Simulation summary

| Formula | Symmetry | Case | Method | Remark | Result |
|---|---|---|---|---|---|
| HfS2 | R-3m | P on S's site | r²SCAN+rVV10 with HSE06 band edges | - | zero phonon line (electron capture at charge 0) 1.08 eV; relaxation energy (electron capture at charge 0) 0.47 eV; mean phonon energy (electron capture at charge 0) 25 meV; lower bound on the Huang Rhys factor (electron capture at charge 0) 19.2; classical barrier to nonradiative capture (electron capture at charge 0) 0.19 eV; emission peak if radiative (electron capture at charge 0) 0.60 eV |
| B0.625Al0.375N | P63/mmc | random alloy | r²SCAN+rVV10 | The cell didn't keep the structure that is given, since its atoms lie 0.38 Å (rms) from their sites, so its values are those of a distorted form | volume 9.3 Å³ per atom |